According to r2SCAN, the Σ29 (520)[001] symmetric tilt grain boundary in bcc W (remark: this method missed its lab check) has a grain boundary energy of 2.830 J/m² and a grain-boundary free volume per unit area of 0.36 Å.
At the RPBE level, the Σ77 (645)[11-2] symmetric tilt grain boundary in fcc Ir (remark: the same calculation in r2SCAN missed its lab check) shows a grain boundary energy of 1.439 J/m².
At the r2SCAN level, the Σ19 (32-50) twin boundary in WC-type WC (remark: not checked against measurements) shows a grain boundary energy of 3.683 J/m² and an interface excess volume per area of 0.15 Å.
According to r2SCAN, the Σ43 (335)[1-10] symmetric tilt grain boundary in CsCl-type IrAl (remark: not checked against measurements) has a grain boundary energy of 1.488 J/m² and an interface excess volume per area of 0.36 Å.
According to HSE06, the Σ7 (111) twist grain boundary in diamond-cubic Ge (remark: not checked against measurements; may depend on the cell's size) has a grain boundary energy of 0.506 J/m².
According to PBEsol, the Σ77 (645)[11-2] symmetric tilt grain boundary in CsCl-type RuAl (remark: not checked against measurements) has a grain boundary energy of 1.509 J/m².
According to r2SCAN, the Σ67 (337)[1-10] symmetric tilt grain boundary in fluorite CoSi2 (remark: not checked against measurements; a lower structure may exist; may depend on the cell's size) has a grain boundary energy of 1.049 J/m² and an interface excess volume per area of 0.12 Å.
According to RPBE, the asymmetric 43.1° grain boundary (3 -15 5)/(13 -9 3) (Σ37) in fluorite NiSi2 (remark: not checked against measurements) has a grain boundary energy of 0.85 J/m².